Computed values

Ca3Ti2O7 (Pbcn) by r²SCAN + spin-orbit coupling → valence spin splitting 0.00 meV, valence spin splitting coefficient α 0.00 eV Å, conduction spin splitting 0.00 meV, conduction spin splitting coefficient α 0.00 eV Å
rhombohedral V5Al2C3 (R-3m) by DFT (r2SCAN) → interband ε2 (3 eV) 18, interband ε2 (5 eV) 14
tetragonal Ti2CoAg (P4/mmm) by DFT (r2SCAN) → interband ε2 (0.5 eV) 80, interband ε2 (0.75 eV) 48, interband ε2 (1 eV) 26, interband ε2 (1.25 eV) 20, interband ε2 (1.5 eV) 18, interband ε2 (2 eV) 16
hexagonal ScTiSnC (P63mc) by DFT (r2SCAN) → electrons per atom (filled shells, Sc 3d) 1.9, electrons per atom (filled shells, Ti 3d) 2.8, band centre from the Fermi level (filled shells, Ti 3d) -2.33 eV, electrons per atom (filled shells, Sn 5s) 1.5, band centre from the Fermi level (filled shells, Sn 5s) -7.40 eV, electrons per atom (filled shells, Sn 5p) 2.9
rhombohedral NaNpI6 (R-3) by r²SCAN+rVV10 → sizes of spin moments (with spin-orbit coupling, Np) 2.62 μB
tetragonal V5CoPt4 (P4/mmm) by DFT (r2SCAN) → volume 14 Å³/atom
monoclinic CaV(PO4)2 (C2/m) by r²SCAN+U → electron density of states mass 9.1 m_e, effective density of conduction states at 300 K 6.8e+20 per cm³, distance to the next conduction band of its spin 0.08 eV, hole mass 8.1 m_e, hole density of states mass 13 m_e, effective density of valence states at 300 K 1.2e+21 per cm³
hexagonal Ba5SrIn3 (P63/mcm) by DFT (r2SCAN) → resistivity times mean free path along worst axis 34.7 ×10⁻¹⁶ Ω m²
hexagonal Ca3Rh (P63/m) by DFT (r2SCAN) → field gradient Vzz (Ca) 1.96 ×10²¹ V/m², field gradient's asymmetry (Ca) 0.22, quadrupole coupling size (Ca) 1.93 MHz, highest NQR line (Ca) 0.412 MHz, field gradient Vzz (Rh) 2.83 ×10²¹ V/m², field gradient's asymmetry (Rh) 0.00
hexagonal erbium (P63/mmc) by DFT (r2SCAN) → net moment without 4f moments 0.59 μB per formula unit, magnetisation without 4f moments 0.22 T, spin polarisation at Fermi level percent without 4f moments -3
Eu3Ga5 (Cmcm) by DFT (r2SCAN) → wavelength (dip in reflectance) 700 nm, reflectance (dip in reflectance) 49 %
cubic Rb2PaAt6 (Fm-3m) by r²SCAN+rVV10 → calculated least direct gap 1.11 eV, calculated band gap with spin-orbit coupling 0.92 eV
trigonal Ba7Cu3H17 (P31c) by DFT (r2SCAN) → bulk modulus 32 GPa
monoclinic Ge(BF4)2 (C2) by r²SCAN+rVV10 → elastic constant (C44) 13.3 GPa, elastic constant (C55) 27.5 GPa, elastic constant (C66) 10.1 GPa, elastic constant (C15) 7.0 GPa, elastic constant (C25) -3.7 GPa, elastic constant (C35) 8.7 GPa
orthorhombic AgNiCo2F8 (Cmmm) by r²SCAN+U → hole mass (along a) 1.9 m_e, hole mass (along c) 16 m_e
trigonal TaV2Se4S2 (P3m1) by r²SCAN+rVV10 → mean Bader basin volume (Ta) 12.6 Å³, mean Bader basin volume (V) 9.9 Å³, mean Bader basin volume (Se) 26.5 Å³, mean Bader basin volume (S) 24.6 Å³
LiTl2NpCl6 (P21/c) by r²SCAN+U → calculated band gap 2.7 eV
orthorhombic Ag2Au3Al (Cmmm) by DFT (r2SCAN) → elastic constant (C11) 166 GPa, elastic constant (C12) 85.8 GPa, elastic constant (C13) 124 GPa, elastic constant (C22) 158 GPa, elastic constant (C23) 123 GPa, elastic constant (C33) 138 GPa
tetragonal TmPt2Si2 (I4/mmm) by DFT (r2SCAN) → states at the Fermi level per eV per atom of its element (Tm 5d) 0.62, states at the Fermi level per eV per atom of its element (Pt 5d) 0.50, states at the Fermi level per eV per atom of its element (Si 3p) 0.34
triclinic Fe9O10 (P-1) by r²SCAN+U → hole mass (at 45° from a) 6.4 m_e
rhombohedral Ba2Ni5Zn12 (R-3m) by DFT (r2SCAN) → formation energy -0.2 eV/atom
rhombohedral Sc4IrAu2Zn (R-3m) by DFT (r2SCAN) → calculated band gap 0.0 eV
tetragonal Y2MgIr4Ge3 (P-4m2) by DFT (r2SCAN) → absorption of a small sphere in water (400 to 700 nm) 15 μm²/μm³, absorption of a small sphere in water (700 to 1350 nm) 6.5 μm²/μm³
Na2ZnGe2S6 (Cc) by DFT (r2SCAN) → electrons per atom (filled shells, Zn 3d) 10, band centre from the valence band top (filled shells, Zn 3d) -5.68 eV, electrons per atom (filled shells, Ge 4s) 1.2, band centre from the valence band top (filled shells, Ge 4s) -9.86 eV, electrons per atom (filled shells, Ge 4p) 2.2, electrons per atom (filled shells, S 3p) 4.8